First-principles data

tetragonal SrTiO3 (I4/mcm), Ag on Ti's site, charge -2, spin 1/2, about Ci symmetry, nucleus: Ti with 6 O at 1.84 to 2.01 Å, 3.89 Å from the atom with the most spin, mean of 2 alike
functional: hybrid DFT (HSE06)
remark: some of the distortion may be the host's own
spin-up minus spin-down electron count in the atom's Voronoi cell: 0.020 electrons
N_s↑ − N_s↓ in the atom's PAW sphere: 0.003 electrons
integrated p spin density inside the atomic PAW sphere: 0.005 electrons
d-projected spin magnetization within the atom's PAW sphere: 0.019 electrons

clean Au(111), ordered monolayer of the alkyne C12H5F17 (R-C≡CH → RCC* + ½ H2, R = 1H,1H,2H,2H-perfluorodecyl), coverage 2.75 molecules nm⁻², 1 per surface cell
functional: rev-vdW-DF2
remark: without the herringbone reconstruction
tail gauche bond count: 0 per cell
number of adsorbate–surface bonds averaged over the molecules: 4 per molecule
mean d(C_mol–Au_surf): 2.30 angstrom

gaseous PMe2(OiPr), name: isopropoxydimethylphosphine
functional: binary-encounter-Bethe (BEB) theory on Hartree-Fock orbitals with an ωB97M-V threshold
remark: not checked against measurements
total electron-impact ionization cross section at 10 eV: 0.357 Å²
total electron-impact ionization cross section at 12 eV: 0.858 Å²
total electron-impact ionization cross section at 15 eV: 2.11 Å²
total electron-impact ionization cross section at 20 eV: 6.04 Å²
total electron-impact ionization cross section at 30 eV: 12.1 Å²
total electron-impact ionization cross section at 50 eV: 17.2 Å²

gaseous ZrF4(PMe3), name: tetrafluoro(trimethylphosphine)zirconium
functional: binary-encounter-Bethe (BEB) theory on G0W0 levels//ωB97X-D3(BJ)
remark: not checked against measurements
electron-impact ionization rate constant (Maxwellian EEDF, T_e = 2 eV): 2.2e-16 m³/s
electron-impact ionization rate constant (Maxwellian EEDF, T_e = 3 eV): 2.3e-15 m³/s
electron-impact ionization rate constant (Maxwellian EEDF, T_e = 5 eV): 1.9e-14 m³/s
electron-impact ionization rate constant (Maxwellian EEDF, T_e = 10 eV): 1.2e-13 m³/s

rhodium silicide (Pnma), vanadium diffusion via vacancies, at a Rh lattice site with a paired Rh vacancy, cell axes ordered b < a < c
functional: DFT (r2SCAN)
remark: this method missed its lab check; an upper bound
activation energy of diffusion at a fixed vacancy concentration: 2.76 eV

perovskite SrTiO3 with 2 Nd for Sr and 2 Al for Ti in 8 formula units, one quasi-random cell, stress-free, space group Cm, pseudocubic axes a ≤ b ≤ c
functional: DFT (PBEsol)
remark: the same calculation in r2SCAN+rVV10 missed its lab check; functionals disagree on whether it's polar; the cell is polar, so this may be a frozen ferroelectric's response; omits the quantum motion that keeps real SrTiO3 non-polar
frequency of the soft mode polarized along a: 85 cm-1
soft TO mode frequency for E ∥ b: 51 cm-1
c-axis soft-mode frequency: 51 cm-1
soft-mode fraction of the ionic dielectric constant along a: 0.26
fraction of the b-axis ionic permittivity due to the soft mode: 0.21
relative weight of the soft mode in the phonon part of the permittivity (E ∥ c): 0.21

hydroxylated m-HfO2(-111) (2.3 terminal OH nm⁻², 2.3 bridging OH nm⁻²), reaction O-H* + InCl3 → O-InCl2* + HCl (first ligand exchange), calculated in a cell of 1.31 square nanometers
functional: r²SCAN+rVV10
zero-point correction to the adsorption energy of the unreacted molecule: 0.04 eV
ΔZPE (separated reactants → separated products): -0.10 eV

amorphous oxide with a metal composition of In:Ga:Zn = 1:4:1, In atom (bonded to 5 O; 3.78 Å from the defect) at an O vacancy holding one H (charge -1; as H on metal; the missing O was bonded to 2 Ga and 1 Zn; nearest metals Zn at 1.6 Å, Ga at 1.7 Å, Ga at 1.9 Å, Ga at 3.2 Å and Ga at 3.2 Å)
functional: DFT (r2SCAN)
remark: not checked against measurements; a learned potential made the glass; metals trap two of the electrons, and in HSE06 such forms are almost never as stable as charge +1; without the cell's charged background, about 0.2 eV higher per unit of positive charge; with the core hole its sign may differ
initial-state contribution to the In 1s binding energy shift from the average over In atoms in the defect-free film: 0.11 eV
In 1s binding energy shift in the initial-state approximation, relative to the same atom without the defect: -0.12 eV

amorphous oxide with a metal composition of In:Ga:Zn = 5:1:3, O atom (bonded to 1 In, 1 Ga and 1 Zn; 2.87 Å from the defect) at an O vacancy holding one H (charge +1; as H on metal; the missing O was bonded to 4 In; nearest metals In at 2.0 Å, In at 2.0 Å, In at 2.3 Å, In at 3.6 Å and In at 3.6 Å)
functional: HSE06 on r²SCAN geometries
remark: such values missed their lab check; a learned potential made the glass
¹⁷O quadrupolar coupling constant C_Q: -5.28 MHz

Si2H6* → 2SiH3* step on Si-terminated NbSi2(10-12) + 5.2 I/nm², 1.53 nm² of surface per periodic cell
functional: r²SCAN+rVV10//rev-vdW-DF2
remark: the same calculation in rev-vdW-DF2 missed its lab check on clean surfaces' barriers; the layer rearranges into a higher form than its reference, and a lower one may exist; an adsorbed state may be short-lived; no saddle, and the path may rise further
proposed-path E_max relative to infinitely separated product adsorbates: 2.77 eV

zinc-blende ZnS(110), with one H2S for each top Zn, a third of them split into SH and H, band of the Mo-Cl stretch of Cl bonded to Mo (mixed with the skeletal bend at Mo bonded to Cl, two O and S; one mode per cell) at the reacting site after the step S-H* + MoO2Cl2 → S-MoO2Cl* + HCl, 1.2 nm² cell
functional: r²SCAN+rVV10
remark: the product may have lower forms
harmonic frequency: 424 cm-1
harmonic band position after H → D exchange: 425 cm-1

the gas-phase insertion RuF5 + SiCl2 → Ru(SiCl2F)F4
functional: ωB97X-D3(BJ)
remark: a species has a lower, rearranged form
entropy of reaction at 298 K and 1 bar: -158.5 J/(mol K)
change in zero-point energy on reaction: 6.5 kJ/mol

the gas-phase dissociative ionization e⁻ + La(OH)(OEt)2 → La(OH)(OEt)⁺ + OEt + 2 e⁻
functional: ωB97M-V//ωB97X-D3(BJ)
remark: not checked against measurements; a structure keeps a stray imaginary mode
thermochemical onset at 0 K: 9.41 eV

In-Zn-O in the amorphous phase (In:Zn at. ratio 5:1), O atom (bonded to 3 In; 1.79 Å from the defect) at interstitial H (charge +1; as a hydroxyl; nearest metals Zn at 2.4 Å, In at 2.6 Å, In at 2.7 Å, In at 3.0 Å and In at 3.1 Å)
functional: DFT (r2SCAN)
remark: not checked against measurements; a learned potential made the glass; without the cell's charged background, about 0.2 eV higher per unit of positive charge; with the core hole its sign may differ
initial-state contribution to the O 1s binding energy shift from the average over O atoms in the defect-free film: -0.15 eV
O 1s binding energy shift in the initial-state approximation, relative to the same atom without the defect: 0.30 eV

splitting of chemisorbed SiCl2OH into adsorbed SiClOH and a chlorine adatom on Si-terminated Mo5Si3(110)
functional: rev-vdW-DF2
remark: this method missed its lab check
energy barrier for the surface reaction from the adsorbed initial state: 0.51 eV

wurtzite GaN (P63mc), Al on Ga's site next to Mn on Ga's site, charge -1, spin 5/2, about C1 symmetry, nucleus: Ga with 4 N at 1.90 to 1.96 Å, 3.2 Å from the atom with the most spin, mean of 2 alike
functional: DD-PBE0 on HSE06 geometries
remark: the isotropic part lacks core polarization
⁶⁹Ga isotropic hyperfine coupling: 9.27 MHz
anisotropic part (A∥ − a_iso)/2 of the ⁶⁹Ga hyperfine interaction: 0.56 MHz

amorphous In-Ga-Zn oxide (In:Ga:Zn = 2:1:1), 11 O atoms (those within 4 Å of the defect) at an O vacancy (charge +2; the missing O was bonded to 3 In and 1 Ga; nearest metals In at 2.2 Å, In at 2.3 Å, Ga at 2.4 Å, In at 2.5 Å and In at 3.3 Å)
functional: DFT (r2SCAN)
remark: not checked against measurements; a learned potential made the glass; without the cell's charged background, about 0.2 eV higher per unit of positive charge
mean O 1s binding energy shift in the initial-state approximation, relative to the same atoms without the defect: 0.37 eV

Al(CH3)3 on (CH3)3CN-precovered Mo(110) (2.9 (CH3)3CN/nm²), 1.75 nm² of surface per periodic cell
functional: rev-vdW-DF2
remark: this method missed its lab check on clean surfaces; an adsorbed state may be short-lived
adsorption energy E_ads (negative = bound): -0.68 eV

reaction Ru(dmbd)(CO)2* → Ru(dmbd)(CO)* + CO* on Ru(10-15), dmbd: 2,3-dimethylbutadiene
functional: harmonic transition-state theory on rev-vdW-DF2
remark: this method missed its lab check on barriers; a bond is so stretched that an adsorbate may be little more than its pieces; the path may not begin at the reactant's pose; no saddle, as the path falls straight to the products
log10 of the rate constant of the forward reaction in s⁻¹ at 200 °C: 12.9
log10 of the rate constant of the forward reaction in s⁻¹ at 300 °C: 12.9
log10 of the rate constant of the forward reaction in s⁻¹ at 400 °C: 12.9

intermediate in aqueous ClO⁻ oxidation of the Ge-Si bond in the Ge(SiH3)2(OH)-SiH3 SiGe cluster model, 3 further explicit waters, etchant at 1 mol/L, multistep oxidation; at this point: with the bond whole
functional: B3LYP-D4/C-PCM
Ge–Si(leaving group) distance: 2.427 angstrom

amorphous InGaZnO4 (cooled at 3 K/ps), In atom (bonded to 6 O; to 7 O without the defect; 3.11 Å from the defect) at an O vacancy (charge 0; the missing O was bonded to 2 In and 1 Ga; nearest metals In at 1.4 Å, In at 2.3 Å, Ga at 2.4 Å, In at 3.1 Å and Zn at 3.2 Å)
functional: LAK on r²SCAN geometries
remark: such values missed their lab check, which had only other elements; a learned potential made the glass; the sign means little, as η is near 1
¹¹⁵In nuclear quadrupole coupling constant (C_Q): -161 MHz

the aqueous cleavage of the Hf-O bond of HfF3-OHf(OH)3 (a cluster model of HfO2) by water, 3 further explicit waters, in pure water, hydrolysis
functional: PBE0-D3(BJ)/SMD//B3LYP-D4
remark: this method missed its lab check; the metal has fewer neighbors than in many solids, so may react far more easily than its film; the metal may hold too few waters; ωB97M-V's barriers on metals are below measured ones; forms with a further bridge, which can be much lower, were left out
maximum Gibbs energy rise from the reactants or any minimum to a later transition state at 25 °C: 58.0 kJ/mol
log10 k (Eyring, per bond, k in s⁻¹, 25 °C, pure water): 2.6

Hf on W's site in amorphous Ni55W45, mean over sites
functional: DFT (r2SCAN)
remark: a learned potential made the glass
electrons lost by Hf according to Bader charge analysis: 1.49 e
volume enclosed by the zero-flux surfaces around Hf: 12.9 Å^3
Hf magnetic moment: 0 μB
separation of the hafnium atom from its closest neighbor: 2.53 angstrom

a-Si3N4 (4.3 F nm⁻², 4.3 NH nm⁻²), etch step H(g) → H (on the site's neighbour N), with the surface's Si-N parted (the first reaction of H• near the Si-N back bond of (*N)2SiF2; once the site has reacted with 1 HF), near the site: one N that starts bonded to Si at 1.72, Si at 1.74 and Si at 1.77 Å, 1.16 nm² cell
functional: RPBE//r²SCAN+rVV10
remark: not checked against measurements; one patch of a glass that a learned potential made; one site of one small amorphous model; the surface is metastable, as it has a lower form
energy of adsorption before reaction (negative = favourable): 0.09 eV

the reaction 2 NiCp(NO)(g) + 5/2 [AlH(CH3)2]2(g) → Ni2Al3(s) + 2 AlCp(g) + 2 CO(g) + 3/2 H2(g) + N2(g) + 8 CH4(g)
functional: optB88-vdW//rev-vdW-DF2
remark: this method missed its lab check, putting depositions too far uphill
ΔE_elec of reaction: -5.63 eV
reaction free energy ΔG(T = 200 °C, p_i = 1 bar for each gas): -11.30 eV
reaction free energy ΔG(T = 300 °C, p_i = 1 bar for each gas): -12.44 eV
reaction free energy ΔG(T = 400 °C, p_i = 1 bar for each gas): -13.55 eV

Si(100)-(2×1) with every dimer capped by one OH and one H, the OH groups aligned on one side of the row, C atom (in a molecule with no bond to the surface; bonded to 3 H and C; one of 3 alike) of intact adsorbed NEt3, at a coverage of 0.85/nm²
functional: r²SCAN+rVV10
remark: the surface is metastable, as it has a lower form
interatomic distance between bonded C and H atoms: 1.09 angstrom
carbon–carbon bond length: 1.52 angstrom
height above the topmost non-hydrogen atom of the adsorbate-free surface: 2.6 angstrom

clean Al(111), ordered monolayer of the alkyne C8H6 (R-C≡CH → RCC* + ½ H2, R = phenyl), coverage 4.15 molecules nm⁻², 2 per surface cell
functional: optB88-vdW on rev-vdW-DF2 geometries
remark: not checked against measurements; noisy by about 0.05 eV
bare-surface work function Φ_0: 4.21 eV

otherwise clean Si0.5Ge0.5(001)-2×1 with its in-plane lattice constant fixed to that of Si (strain −2.0%), reaction SbH* → Sb* + H* (decomposition of an adsorbed fragment; the group's H moves to a surface Ge atom that is bonded to its site) bridging neighbouring atoms of two dimers in one row (Si and Si), cell cross-section 2.36 nm² parallel to the surface
functional: r²SCAN+rVV10
remark: this method missed its lab check on barriers; one random arrangement of the alloy; the reference surface relaxed to a lower form
E_act: 0.60 eV
reverse activation energy: 0.73 eV

amorphous Ga-Zn oxide (Ga:Zn = 2:1), O atom (neighbours Ga at 1.81 Å (which has 4 O), Ga at 1.84 Å (5 O), Zn at 2.06 Å (4 O); 3.53 Å from the defect) at an O vacancy (charge 0; the missing O was bonded to 2 Ga and 1 Zn; nearest metals Ga at 1.4 Å, Ga at 1.6 Å, Zn at 2.4 Å, Ga at 3.1 Å and Ga at 3.3 Å), 1 eV broadening, energy scale calibrated to ZnO's measured peak
functional: r²SCAN with a full core hole
remark: not checked against measurements; a learned potential made the glass
X-ray absorption cross-section σ at O K-edge peak 1 of 4: 0.98 Mb
O K-edge absorption cross section at the 2nd of 4 peaks: 0.67 Mb
O K-edge absorption cross section at the 3rd of 4 peaks: 0.57 Mb
O K-edge XAS peak cross-section (peak 4 of 4): 0.35 Mb

amorphous oxide with a metal composition of In:Ga:Zn = 3:2:1, O atom (neighbours Zn at 2.02 Å (which has 4 O), Zn at 2.08 Å (4 O), In at 2.13 Å (5 O), In at 2.44 Å (6 O), In at 2.45 Å (5 O); 2.45 Å from the defect) at interstitial H (charge -1; as H on metal; nearest metals In at 1.9 Å, In at 1.9 Å, Zn at 2.3 Å, In at 2.7 Å and Ga at 3.3 Å)
functional: HSE06 on r²SCAN geometries
remark: such values missed their lab check; a learned potential made the glass; usually not the lowest form at this charge
¹⁷O quadrupolar coupling constant C_Q: -1.29 MHz
quadrupolar asymmetry: 0.43

Ga-Zn-O in the amorphous phase (Ga:Zn at. ratio 5:1), O atom (neighbours Ga at 1.80 Å (which has 4 O), Ga at 1.83 Å (5 O), Zn at 2.07 Å (4 O)), quenched sample no. 4, free of defects, convolved with a 1 eV broadening function, energies calibrated on the observed peak of ZnO
functional: LAK with a full core hole on r²SCAN geometries
remark: such values missed their lab check; a learned potential made the glass
onset energy of the oxygen K-edge NEXAFS spectrum at the 0.25 Mb level: 532.42 eV
spectral centroid E_c of the oxygen K-edge absorption in the range 528 to 548 eV: 538.88 eV
photon energy of the 1st of 3 absorption maxima at the oxygen K edge: 534.2 eV
photon energy of O K-edge absorption peak 2 of 3: 539.0 eV
E_peak (O K-edge absorption, peak 3 of 3): 546.8 eV

MoH2(NH3)Cp2 adsorbed on Mo/N-terminated β-Mo2N(001)
functional: rev-vdW-DF2
remark: an adsorbate's ring lies on the surface, and has nearly left its metal
shortest bond between an Mo atom of the adsorbate and an Mo atom of the surface: 2.63 angstrom
minimum adsorbate–surface C–Mo distance: 2.31 angstrom
minimum adsorbate–surface H–Mo distance: 1.85 angstrom
max. C-C bond length (adsorbate): 1.50 angstrom
longest Mo–C bond in the adsorbed species: 2.63 angstrom
longest Mo–H bond in the adsorbed species: 1.89 angstrom